RPBE predicts that BAs (space group F-43m) ([110] compression with full transverse and shear relaxation) has a true compressive stress at 0.8% compression of 2.33 GPa, a true compressive stress at 2% compression of 6.09 GPa, a true compressive stress at 4% compression of 12.9 GPa, a true compressive stress at 6% compression of 20.6 GPa, a true compressive stress at 8% compression of 29.2 GPa and a true compressive stress at 10% compression of 38.7 GPa.
r²SCAN predicts that GeTe (space group R3m) (polar rhombohedral structure, in compression along [0001], other stresses relaxed) (remark: past the first instability in r2SCAN) has a true compressive stress at 20% compression of 6.64 GPa, a true compressive stress at 22% compression of 6.86 GPa, a true compressive stress at 24% compression of 7.30 GPa, a true compressive stress at 26% compression of 7.82 GPa, a true compressive stress at 28% compression of 8.35 GPa and a true compressive stress at 30% compression of 8.94 GPa.
GGA-PBEsol predicts that CdTe (space group F-43m) ([110] compression with full transverse and shear relaxation) (remark: past the first instability in r2SCAN) has a true compressive stress at 12% compression of 5.70 GPa, a true compressive stress at 14% compression of 7.02 GPa, a true compressive stress at 16% compression of 8.31 GPa, a true compressive stress at 18% compression of 9.83 GPa, a true compressive stress at 20% compression of 11.0 GPa and a true compressive stress at 21% compression of 11.3 GPa.